First-principles data

Formula & Symmetry & System & Theory & Remark & Result \\
\hline
Sc3ZnS & Cmcm & - & DFT-PBEsol & - & cell volume per atom 19 Å^3/atom \\
Ti2Ru3Ga & P4/mmm, no. 123 & neutral Ru monovacancy (next to 8 Ti), 24-atom simulation cell & DFT-HSE06 & doubtful & electronic density of states near the Fermi level (within about 0.4 eV) 0.392 states/eV per atom \\
Zr2Ir3PtSi4 & C222, no. 21 & Zr-site Ti, site fraction 1/6 & DFT-HSE06 & - & electronic density of states near the Fermi level (within about 0.4 eV) 0.279 states/eV per atom \\
IrB & P-6m2, no. 187 & (11-20) surface plane, 13.6 Å thick film & DFT-r2SCAN & - & E_vac − EF 5.4 eV \\
Ba5Bi2OSe & P4/mmm & Sb substituting for Se, 1 in 4 & DFT-r2SCAN & doubtful & ΔE_sub 2.4 eV \\
ordered Sc2CS0.5Se0.5 & P-6m2, no. 187 & (11-20) surface plane, 6.9 Å thick film & MACE-MPA-0 (machine-learned potential) & - & surface energy 1.5 J/m² \\
Cd5Zn2Se7 & Cm, no. 8 & Se-site As (site 1 of 7), site fraction 1/21 & DFT-HSE06 & - & calculated largest spacing between adjacent energy levels near the Fermi level 1.115 eV; calculated energy gap between occupied and unoccupied states 0.000 eV \\
In5GaP4As2 & P-4m2, no. 115 & In-site Ge (next to 2 As and 2 P), site fraction 1/10 & DFT-r2SCAN & - & calculated largest spacing between adjacent energy levels near the Fermi level 0.473 eV; calculated energy gap between occupied and unoccupied states 0.000 eV \\
TaNbN & P2_1/m, no. 11 & (010) surface plane, 9.3 Å thick film & DFT-PBEsol & - & electronic density of states near the Fermi level (within about 0.2 eV) 0.580 states/eV per atom \\
Y2Mo2Ge2C & C2/m, no. 12 & (100) surface plane, 13.7 Å thick film & DFT-r2SCAN & - & E_vac − EF 3.5 eV \\
MgCdZnO3 & P-4m2, no. 115 & neutral O monovacancy (next to 2 Cd and 2 Zn), 48-atom simulation cell & DD-PBE0 & - & calculated largest spacing between adjacent energy levels near the Fermi level 2.312 eV; calculated energy gap between occupied and unoccupied states 2.312 eV \\
Sr2Pd4P3Sb & P-4m2 & neutral Sb interstitial, 30-atom cell, from the pure elements & DFT-PBEsol & - & defect formation energy 1.0 eV \\